We ran RPBE on a (0 1 0) slab of orthorhombic Ni₃B (#62) and found that its RPBE molecular adsorption energy of CO is -1.67 eV.